When a slab model of the monoclinic Hf$_{0.5}$Zr$_{0.5}$O$_2$ (-111) surface (P21/c, free-standing, 5 cation layers) (alternating Hf/Zr layers, coverage of 2 H$_2$O per 44 Å² surface cell on each side) is calculated with one-shot HSE06 on r2SCAN+rVV10 orbitals and geometries (remark: not checked against measurements; sensitive to the arrangement of H), the change in ionisation energy from the bare film (from the bulk band edge, mean of both faces) is -0.64 eV.
When a Pca2_1 ZrO$_2$ (100) slab in vacuum (6 cation layers) (c-axis polarization, 1 HF added to each side of the slab, in-plane cell area 26 Å²) is calculated with one-shot HSE06 on r2SCAN+rVV10 orbitals and geometries (remark: not checked against measurements; sensitive to the arrangement of H), the change in ionisation energy from the bare film (from the bulk band edge, mean of both faces) is 0.21 eV.
We ran one-shot HSE06 on r2SCAN+rVV10 orbitals and geometries on a slab model of the monoclinic HfO$_2$ (-101) surface (P21/c, free-standing, 8 cation layers) (HCl adsorbed on both faces, 3 per 35 Å² on each) (remark: not checked against measurements; some molecules are loosely bound and turn easily; sensitive to the arrangement of H) and found that its change in ionisation energy from the bare film (from the bulk band edge, mean of both faces) is 0.95 eV.
When the 6-cation-layer free-standing (001) slab of C2/m θ-Al$_2$O$_3$ (indexed using lattice parameters 11.8, 2.9 and 5.6 Å, 2×1 simulation cell, 2 HCl per 34 Å² added to each of the two surfaces) is calculated with one-shot HSE06 on r2SCAN+rVV10 orbitals and geometries (remark: not checked against measurements; sensitive to the arrangement of H), the change in ionisation energy from the bare film (from the bulk band edge, mean of both faces) is 0.12 eV.